Simulation summary

| Compound | Space group | System | Functional | Work function [eV] |
|---|---|---|---|---|
| La3NiBi(103) slab | No. 62 | NM calculation | r2SCAN | 2.67 |